Computed values

compound; functional; remark; result
K2PtCl4(111)/MgSe(100); r2SCAN+rVV10 with HSE06 band edges; -; "valence offset (film less substrate) -1.41 eV; conduction offset (film less substrate) -0.880 eV"
vertical phosphorene/Bi2Te2Se heterostructure of monolayers; HSE06 with r2SCAN's spin-orbit shift; -; calculated upper sheet's gap 1.55 eV
ThSiO4(100)/CdTe(110); r2SCAN+rVV10 with HSE06 band edges; -; "valence offset (film less substrate) -3.14 eV; conduction offset (film less substrate) 2.37 eV"
Pd5B2(201) on top of Ag(111); r2SCAN+rVV10; -; "work of separation 2.59 J/m²; shortest distance across 2.40 Å; contact potential 0.355 eV"
vertical MoSe2/In2Se3-oct heterostructure of monolayers; r2SCAN+rVV10; -; "binding energy 15.4 meV/Å²; spacing 3.46 Å; interface dipole -0.175 eV"
P63/mmc CaIn2P2(10-10) on Pm-3m BaSnO3(110); r2SCAN+rVV10; -; "work of separation 1.05 J/m²; shortest distance across 2.13 Å; interface dipole -0.919 eV"
Pm-3m PrMg(100) on F-43m BeSe(110); r2SCAN+rVV10 with HSE06 band edges; "this method failed a lab check: a barrier's change between two metals on one substrate; 4f levels left out"; "electron barrier 0.991 eV; hole barrier 2.34 eV"
I41/amd Mo2N(001) on F-43m ZnSe(110); r2SCAN+rVV10 with HSE06 band edges; this method failed a lab check: a barrier's change between two metals on one substrate; "electron barrier 0.784 eV; hole barrier 1.56 eV"